Simulation summary

Formula & Space group & Case & Functional & Defect formation energy [eV] \\
\hline
Ti$_{10}$PdSb$_{5}$ & No. 5 & neutral interstitial C (C$_{i}$), 32-atom cell, from the pure elements & r²SCAN+D3(BJ)-ATM & 1.1 \\